Calculated properties

According to r2SCAN meta-GGA, orthorhombic LaRhSi2 [Pnma, #62] has a 450 nm reflectance of 45 %, a 550 nm reflectance of 47 %, a 633 nm reflectance of 48 % and a 650 nm reflectance of 49 %. At the r2SCAN meta-GGA level, tetragonal TiNi2Pd [P4/mmm, #123] shows a density of states at the Fermi level of 0.23 per eV per atom.